amorphous oxide with a metal composition of In:Ga:Zn = 4:2:3, O atom (bonded to 2 In, 1 Ga and 1 Zn; 3.84 Å from the defect) at interstitial H (charge -1; as H on metal; nearest metals In at 1.7 Å, In at 2.1 Å, Zn at 2.9 Å, Ga at 3.0 Å and In at 3.1 Å) by HSE06 on r²SCAN geometries (remark: such values missed their lab check; a learned potential made the glass; usually not the lowest form at this charge) -> ¹⁷O quadrupolar coupling constant C_Q 2.67 MHz
+2 charge state of the peroxide created when holes self-trap in an amorphous InGaZnO4 model cooled at 270 K/ps, on atoms within a few Å of an O site at the top of the valence band, originally bonded to Ga at 1.82 Å, Zn at 1.86 Å, In at 2.24 Å, Fermi level at the conduction band minimum, against the perfect film by DD-PBE0 (remark: a learned potential made the glass; not checked against measurements, and a related check on crystals missed; one site in one model) -> ΔEf (charge +2) 4.63 eV